crystal & space group & method & density of states N(E) averaged over approximately EF ± 0.2 eV [states/eV per atom] \\
\hline
SrPd2In & P63/mmc & optB88-vdW & 0.469 \\